{"compound": "VLiF4", "space_group": "I41md", "method": "PBE", "remark": "doubtful: it includes the strain energy of another functional's geometry", "energy of formation [eV per atom]": -2.85}
{"compound": "Al3B5N8", "space_group": "P3m1", "method": "r2SCAN+D3(BJ)", "energy of formation [eV per atom]": -0.63}
{"compound": "AgIn2", "space_group": "I4/mcm", "method": "PBEsol", "remark": "doubtful: it includes the strain energy of another functional's geometry", "energy of formation [eV per atom]": 0.09}
{"compound": "Ca8CdMgSe10", "space_group": "P3m1", "method": "PBEsol", "energy of formation [eV per atom]": -1.65}
{"compound": "LiSbSeTe", "space_group": "P3m1", "method": "PBE", "energy of formation [eV per atom]": -0.52}
{"compound": "ZrWS4", "space_group": "P-6m2", "method": "PET-MAD-S 1.6 (machine-learned potential)", "remark": "doubtful: it includes the strain energy of another functional's geometry", "energy of formation [eV per atom]": -1.18}
{"compound": "Mg2TlAl", "space_group": "F-43m", "method": "PBE", "energy of formation [eV per atom]": 0.14}
{"compound": "high quartz (SiO2)", "method": "LDA", "remark": "doubtful: it includes the strain energy of another functional's geometry", "energy of formation [eV per atom]": -3.13, "measured": "SiO2 (quartz, P3121): formation enthalpy -217.5 kcal/mol (298 K)"}
{"compound": "L12 PdNi3", "method": "PBEsol", "energy of formation [eV per atom]": 0.03}
{"compound": "Cd5MgS3Se3", "space_group": "P3m1", "method": "PET-OMAD-S (machine-learned potential)", "energy of formation [eV per atom]": -0.71}
{"compound": "Ge2Sc2Te5", "space_group": "P-3m1", "method": "optB88-vdW", "remark": "doubtful: it includes the strain energy of another functional's geometry", "energy of formation [eV per atom]": -0.74}
{"compound": "BeSnCTe", "space_group": "I212121", "method": "r2SCAN+D3(BJ)", "remark": "doubtful: it includes the strain energy of another functional's geometry", "energy of formation [eV per atom]": 0.44}
{"compound": "Ti3Gd2Na2O10", "space_group": "I4/mmm", "method": "PBE+U", "energy of formation [eV per atom]": -3.34}
{"compound": "MoReS3Se", "space_group": "P3m1", "method": "r2SCAN", "remark": "doubtful: it includes the strain energy of another functional's geometry", "energy of formation [eV per atom]": -0.58}
{"compound": "TaWGe2Si2", "space_group": "P4mm", "method": "PBEsol", "energy of formation [eV per atom]": -0.30}
{"compound": "AlB5N6", "space_group": "Amm2", "method": "optB88-vdW", "energy of formation [eV per atom]": -1.19}
{"compound": "ordered Ta0.25Nb0.75Sb", "space_group": "Pmm2", "method": "MACE-MPA-0+D3(BJ) (machine-learned potential)", "energy of formation [eV per atom]": -0.13}
{"compound": "In3Sc4N7", "space_group": "R3m", "method": "PET-MAD-S 1.6 (machine-learned potential)", "energy of formation [eV per atom]": -1.24}
{"compound": "TiHfSr2O6", "space_group": "Amm2", "method": "LDA", "remark": "doubtful: it includes the strain energy of another functional's geometry", "energy of formation [eV per atom]": -3.59}
{"compound": "HfGeO4", "space_group": "R-3m", "method": "MACE-MPA-0 (machine-learned potential)", "energy of formation [eV per atom]": -2.40}
{"compound": "NbBiO4", "space_group": "P-4m2", "method": "MACE-MPA-0 (machine-learned potential)", "energy of formation [eV per atom]": -2.01}
{"compound": "Zr5TiN6", "space_group": "P-6m2", "method": "PET-OMAD-S (machine-learned potential)", "energy of formation [eV per atom]": -1.90}
{"compound": "GaNiSr2F9", "space_group": "P21", "method": "PBE+U", "energy of formation [eV per atom]": -3.40}
{"compound": "SnRuSr2O6", "space_group": "P4/mmm", "method": "SevenNet-l3i5 (machine-learned potential)", "energy of formation [eV per atom]": -1.91}
{"compound": "AlBP2", "space_group": "P-3m1", "method": "LDA", "remark": "doubtful: it includes the strain energy of another functional's geometry", "energy of formation [eV per atom]": 0.03}
{"compound": "RuMo", "space_group": "P-3m1", "method": "r2SCAN", "energy of formation [eV per atom]": 0.20}
{"compound": "MnPtAlSn", "space_group": "F-43m", "method": "PBE", "energy of formation [eV per atom]": -0.02}
{"compound": "ordered Ge0.5Sn2.5N4", "space_group": "Pm", "method": "SevenNet-0 (machine-learned potential)", "energy of formation [eV per atom]": 0.21}
{"compound": "AgGaSeTe", "space_group": "P3m1", "method": "PET-OMat-S (machine-learned potential)", "remark": "doubtful: it includes the strain energy of another functional's geometry", "energy of formation [eV per atom]": -0.04}
{"compound": "Sn7GeO8", "space_group": "Cm", "method": "rev-vdW-DF2", "energy of formation [eV per atom]": -1.31}
{"compound": "WZrSe4", "space_group": "P4/mmm", "method": "PBEsol", "energy of formation [eV per atom]": -0.38}
{"compound": "Zn4Cu4AsP3", "space_group": "P-43m", "method": "PBE", "energy of formation [eV per atom]": -0.06}